DFT results

Q: What does r2SCAN-L give for Pb incorporated on the Mo sublattice in Mo-Pt compound MoPt₂ in No. 63 (substitution level 1/12) (remark: doubtful: it includes the strain energy of another functional's geometry)?
A: The substitution energy is 2.1 eV.

Q: What does DFT-HSE06 give for La incorporated on the Zr sublattice in scheelite-type zirconium silicate (substitution level 1/4) (remark: doubtful: it includes the strain energy of another functional's geometry)?
A: The substitution energy is 3.7 eV.

Q: What does DFT-HSE06 give for Si substituting for O (next to 4 Ca) in Ca2Ta2O7 in Fd-3m (1 in 28)?
A: The substitution energy is 10.4 eV.

Q: What does DFT-r2SCAN give for Zr substituting for Ca in BaSrCa2Pt in P2/m (1 in 12)?
A: The substitution energy is 1.2 eV.

Q: What does DFT-HSE06 give for Li incorporated on the Cu sublattice in chalcopyrite copper indium sulfide in No. 122 (substitution level 1/8) (remark: doubtful: it includes the strain energy of another functional's geometry)?
A: The substitution energy is -1.7 eV.

Task: estimate the DFT-HSE06 result for Be incorporated on the Cu sublattice (site 1 of 2) in Cu₃AsSe₄ in No. 121 (substitution level 1/12) (remark: doubtful: it includes the strain energy of another functional's geometry).
Answer: substitution energy -0.4 eV

Q: What does PET-OMat-S (machine-learned potential) give for Li incorporated on the Zn sublattice in Hf-Pd-Zn compound HfPdZn₄ in No. 191 (substitution level 1/24)?
A: The substitution energy is 0.1 eV.

Q: What does OFR2 give for Cd substituting for Mn in Nb3MnS6 in P6322 (1 in 4) (remark: doubtful: it includes the strain energy of another functional's geometry)?
A: The substitution energy is 0.7 eV.

Q: What does PET-MAD-S 1.6 (machine-learned potential) give for Zr incorporated on the Hf sublattice (site 1 of 3) in scandium hafnium carbide (ScHf₅C₆) in No. 12 (substitution level 1/20)?
A: The substitution energy is 0.2 eV.

Q: What does DFT-HSE06 give for Pd substituting for Zn in Cu2ZnSiS4 in Pmn21 (1 in 4)?
A: The substitution energy is 2.2 eV.

Q: What does DFT-PBEsol give for Bi incorporated on the Ti sublattice in orthorhombic lanthanum titanium trioxide in No. 62 (substitution level 1/8)?
A: The substitution energy is 7.1 eV.

Task: estimate the rev-vdW-DF2 result for Ga incorporated on the W sublattice in niobium tungsten molybdenum sulfide (NbW₂MoS₈) in No. 44 (substitution level 1/4) (remark: doubtful: it includes the strain energy of another functional's geometry).
Answer: substitution energy 4.5 eV